Calculated properties

We ran r²SCAN on an O atom (bonded to 2 In and 1 Ga; to 3 In and 1 Ga without the defect; 2.24 Å from the defect) at an O vacancy (charge +2; the missing O was bonded to 1 In and 2 Ga; nearest metals Ga at 2.1 Å, In at 2.1 Å, Ga at 2.2 Å, Ga at 2.6 Å and Ga at 3.4 Å) in amorphous In-Ga oxide (In:Ga = 1:2) (remark: not checked against measurements; a learned potential made the glass; without the cell's charged background, about 0.2 eV higher per unit of positive charge; with the core hole its sign may differ) and found that its initial-state O 1s core-level binding energy shift relative to the O average in the defect-free film is 0.12 eV and its O 1s binding energy shift without final-state effects, relative to the same atom in the absence of the defect is 0.27 eV.
When diffusion of interstitial chromium in vanadium aluminum carbide (V2AlC) [P6_3/mmc, #194] is calculated with r²SCAN (remark: not checked against measurements), the activation energy for migration within the (001) plane is 0.48 eV, the upper bound on the migration barrier for three-dimensional diffusion is 4.59 eV and the solution energy at the highest saddle point, relative to bulk Cr is 4.69 eV.
When Si dopant on the C lattice site at the Shockley partial with 30° between its line and Burgers vector in C [Fd-3m, #227] (Burgers vector 1/6⟨112⟩, line along ⟨110⟩, glide plane (111), core structure: glide set, with its core atoms paired along the line, one defect per 10.1 Å of line) is calculated with r²SCAN (remark: this method missed its lab check in Si), the defect–dislocation interaction energy, attraction counted as positive, Fermi energy 0.07 eV above the valence band edge is 1.75 eV and the defect–dislocation interaction energy, attraction counted as positive, Fermi energy 4.16 eV above the valence band edge is 3.44 eV.
When a Br atom (bonded to Si; accepting an H bond from O; one of 3 alike) of intact adsorbed SiBr4 on amorphous HfO2 surface with OH at an areal density of 6.7 nm⁻² (adsorbate coverage of 0.84 per nm²) is calculated with HSE06 ΔSCF on r²SCAN+rVV10 geometries (remark: not checked against measurements; one small patch, and a learned potential made the glass; at best metastable, as a reacted form is lower), the Br 3d5/2 binding energy minus that of Br bonded to Si in gaseous SiBr4 is -3.53 eV.
We ran PBEsol on HSE06 geometries on a complex of a silicon-for-aluminum substitution and an yttrium-for-aluminum substitution in α-Al2O3 [R-3c, #167] (charge 0, spin 1/2, about C3 symmetry, nucleus: O with 1 Si at 1.71 Å and 3 Al at 1.90 to 2.11 Å, 1.71 Å from the atom with the most spin, mean of 3 alike) (remark: this charge is never the stable one) and found that its isotropic hyperfine parameter a for ¹⁷O is -44.9 MHz, its A_dip(¹⁷O) (A∥ = A_iso + 2A_dip) is -4.80 MHz and its Voronoi atomic spin population ρ is 0.031 electrons.
We ran rev-vdW-DF2 on *SiH2CH3 decomposition to *CH3 + *SiH2 over the Si-terminated (021) facet of ZrSi2 (lattice constants c < a < b) (remark: the barrier may be too low, as DFT didn't follow the whole path; a much lower path may exist) and found that its C-Si separation at the saddle point for the dissociating bond is 2.53 angstrom, its TS imaginary mode frequency with a frozen slab (absolute value) is 128 1/cm, its q_Bader(ads) at the TS is -0.62 e and its ZPE(TS) − ZPE(reactant state) is -0.05 eV.
When a palladium-for-titanium substitution in rutile (TiO2) (M_tot = 1 μ_B at q = -1, M_tot = 2 μ_B at q = -2) is calculated with r²SCAN (remark: a lower electronic state was found; depends on the cell's size; the host also self-traps holes; such energies were too low in their lab check), the vertical photoluminescence energy for hole capture at charge -2 is 0.56 eV.
We ran r²SCAN + T-matrix and Boltzmann transport on a gold-for-indium substitution in c-In2O3 (1 × 10²⁰ cm⁻³ neutral defects on S6 indium sites) (remark: this method missed its lab check) and found that its lattice thermal conductivity at 300 K with defect scattering from the mass difference only is 12.4 W/m·K and its lattice thermal conductivity κL at 300 K including only the force-constant perturbation of the defect is 12.5 W/m·K.
When the ligand transfer F* + SiFCl3 → Cl* + SiF2Cl2, which hands Cl to a top Zr atom (originally bonded to 6 F) on β-ZrF4(100) (1.54 nm² cell) is calculated with rev-vdW-DF2//r²SCAN+rVV10 (remark: not checked against measurements; the product has a lower form), the ΔEr from isolated reactants to desorbed products is 0.13 eV and the reaction energy of the product desorption step is 0.47 eV.
We ran LAK on r²SCAN geometries on an H atom (neighbours Zn at 1.73 Å (which has 4 O), In at 1.99 Å (4 O); nearest O at 2.51 and 2.57 Å) at interstitial H (charge -1; as H on metal; nearest metals Zn at 1.7 Å, In at 2.0 Å, Ga at 3.0 Å, In at 3.3 Å and Zn at 3.4 Å) in amorphous 3:2:1 indium-gallium-zinc oxide (remark: such values missed their lab check, which had only other elements; a learned potential made the glass; usually not the lowest form at this charge; includes a lasting rearrangement of the glass) and found that its C_Q(²H) is 0.065 MHz and its quadrupole asymmetry parameter η is 0.05.
We ran r²SCAN on a Ga atom (bonded to 5 O; 3.94 Å from the defect) at an O vacancy holding one H (charge -1; as H on metal; the missing O was bonded to 2 Ga and 1 Zn; nearest metals Zn at 1.6 Å, Ga at 1.7 Å, Ga at 1.9 Å, Ga at 3.2 Å and Ga at 3.2 Å) in amorphous 1:4:1 indium-gallium-zinc oxide (remark: such values missed their lab check; a learned potential made the glass; metals trap two of the electrons, and in HSE06 such forms are almost never as stable as charge +1) and found that its ⁷¹Ga C_Q is 9.9 MHz and its quadrupole asymmetry parameter η is 0.44.
We ran RPBE//rev-vdW-DF2 on the reaction Cu(dmap)2* + H* → Cu(dmap)* + Hdmap* on Al-terminated θ-CuAl2(001) (Hdmap: 1-dimethylamino-2-propanol, dmap: 1-dimethylamino-2-propoxide) (remark: this method puts whole depositions too far uphill; a bond is so stretched that an adsorbate may be little more than its pieces) and found that its ΔE of reaction with adsorbates at infinite separation is 0.00 eV.
We ran rev-vdW-DF2 on the dissociation step *Ru(C2H5)F4 → *RuF4 + *C2H5 on the (110) facet of RuAl terminated by both Al and Ru (remark: this method puts whole depositions too far uphill) and found that its ΔE of reaction with adsorbates at infinite separation is -0.41 eV.
When a complex of a calcium-for-zirconium substitution and a chlorine-for-oxygen substitution in m-ZrO2 (charge -2, spin 1/2, on the O site with 3 Zr at a mean 2.09 Å, about C1 symmetry, nucleus: Zr with 6 O at 2.05 to 2.29 Å and 1 Cl at 2.47 Å, with the most spin) is calculated with DD-PBE0 on HSE06 geometries, the Voronoi atomic spin population ρ is 0.383 electrons.
When Ti on Mo's site next to interstitial H in 2H-MoS2 [P63/mmc] (2H polytype, at the measured lattice, charge -1, Cs symmetry, local vibrational mode: the 3rd highest of 3, a bend or wag of H across its bond to S) is calculated with PBEsol (remark: the structure may be metastable in r2SCAN), the vibrational frequency in the harmonic approximation is 497 1/cm.
We ran r²SCAN with a full core hole on an O atom (neighbours Zn at 1.91 Å (which has 4 O), Zn at 1.96 Å (3 O), Zn at 2.00 Å (4 O), Zn at 2.14 Å (4 O); 2.91 Å from the defect) at an O vacancy (charge +2; the missing O was bonded to 3 Zn; nearest metals Zn at 1.8 Å, Zn at 1.9 Å, Ga at 3.0 Å, Ga at 3.1 Å and Ga at 3.2 Å) in amorphous Ga-Zn mixed oxide with a molar Ga-to-Zn ratio of 1:2 (1 eV smearing, energy calibration from the experimental ZnO peak position) (remark: not checked against measurements; a learned potential made the glass; includes a lasting rearrangement of the glass) and found that its σ_peak (O K-edge absorption, 1st of 5 peaks) is 1.32 Mb, its cross section at the 2nd of 5 maxima in the O K-edge NEXAFS is 0.61 Mb, its O K-edge XANES intensity at the top of peak 3 of 5 (as a cross section) is 0.58 Mb, its photoabsorption cross-section σ at O K-edge peak 4 of 5 is 0.52 Mb and its photoabsorption cross-section σ at O K-edge peak 5 of 5 is 0.43 Mb.
When an ordered monolayer of the phosphonic acid C6H6F9O3P (R-PO(OH)2 → RPO3H* + H*, R = 1H,1H,2H,2H-perfluorohexyl, H* on a surface anion) on uncoated GaN(10-10) substrate (surface density 2.03 molecules per nm², 1 in each cell) is calculated with rev-vdW-DF2 (remark: this kind of calculation missed its lab check; such tilts were far too large; protons moved, so the layer isn't quite the equation's product), the chain tilt angle from the surface normal is 71 °.
When an O atom (neighbours Zn at 1.95 Å (which has 4 O), Zn at 1.98 Å (4 O), In at 2.09 Å (5 O), In at 2.24 Å (6 O)) in amorphous InGaZnO4 of low density (5.24 g/cm³) (defect-free, quenched sample 6, 1 eV broadening, energy scale calibrated to ZnO's measured peak) is calculated with LAK with a full core hole on r²SCAN geometries (remark: not checked against measurements; a learned potential made the glass), the σ_peak (O K-edge absorption, 1st of 2 peaks) is 1.07 Mb and the cross section at the 2nd of 2 maxima in the O K-edge NEXAFS is 0.81 Mb.
We ran PBE0-D3(BJ)//ωB97X-D3(BJ) on the gas-phase dissociation Cu(nacnac)(N2) → Cu(nacnac) + N2 (nacnac: N,N'-dimethyl-2,4-pentanediiminato) (remark: not checked against measurements) and found that its bond dissociation energy at 0 K is 0.63 eV.
We ran RPBE//rev-vdW-DF2 on HCOOH(ads) → HCOO(ads) + H(ads) on Ir(211) at a F precoverage of 12.8 nm⁻² (slab cell with a surface area of 1.09 nm²) (remark: the barrier may be too high, as the path starts above the reactants' lowest state; the layer rearranges into a higher form than its reference, and a lower one may exist) and found that its reaction barrier measured from the adsorbed reactant is 2.67 eV, its activation barrier for the back reaction starting from separately adsorbed products is 1.26 eV, its transition-state energy relative to the gas-phase reactant is 2.44 eV and its transition-state energy relative to that on the clean surface, both referenced to the gas phase is 2.71 eV.
When an O atom (neighbours Ga at 1.91 Å (which has 5 O), In at 2.08 Å (5 O), In at 2.13 Å (5 O)) in amorphous In-Ga oxide (In:Ga = 1:1) (defect-free, quenched sample 5, 1 eV broadening, energy scale calibrated to ZnO's measured peak) is calculated with LAK with a full core hole on r²SCAN geometries (remark: such values missed their lab check; a learned potential made the glass), the O K-edge absorption onset at a cross section of 0.25 Mb is 531.44 eV, the O K-edge XAS centroid (528–548 eV) is 538.54 eV, the energy position of peak 1 of 3 in the O K-edge X-ray absorption near-edge structure is 533.4 eV, the O K-edge XAS peak position (peak 2 of 3) is 535.8 eV and the O K-edge photoabsorption peak location (no. 3 of 3) is 540.9 eV.
We ran r²SCAN-D4//ωB97X-D3(BJ) on gaseous AuBr2 (name: gold dibromide) and found that its AEA is 3.90 eV.
When vanadium impurity atoms dissolved in OsAl intermetallic [Pm-3m, #221] (chemical potentials bounded by the elemental phases or spontaneous vacancy formation, competing compounds not considered) is calculated with RPBE on r²SCAN geometries (remark: the same calculation in r2SCAN missed its lab check; this route is in doubt), the activation energy for Os-vacancy-mediated diffusion at equilibrium under Os-rich conditions, referenced to the most stable site is 4.90 eV, the activation energy for Al-vacancy-mediated diffusion at equilibrium under Os-rich conditions, referenced to the most stable site is 6.40 eV, the activation energy for Os-vacancy-mediated diffusion at equilibrium under Al-rich conditions, referenced to the most stable site is 2.73 eV and the activation energy for Al-vacancy-mediated diffusion at equilibrium under Al-rich conditions, referenced to the most stable site is 7.13 eV.
We ran RPBE//r²SCAN+rVV10 on the removal of one surface atom as SiF4(g) on reconstructed amorphous Si3N4 containing F and NH, after uptake of 5.2 HF per nm² (1.16 nm² slab cell) (remark: not checked against measurements; a rebuilt layer, which a real surface needn't reach; an upper bound; one patch of a glass that a learned potential made) and found that its ΔE_removal at the most favorable site found, with any ligands drawn from the surface is 2.11 eV.